r²SCAN+rVV10 run on monolayer Bi2Se3 on a polar monolayer of α-In2Se3, 1×1 on 1×1 cells, the polar layer strained to fit (remark: not checked against measurements) finished: magnitude of the electrostatic potential step across a lone α-In2Se3 layer on this lattice = 1.315 V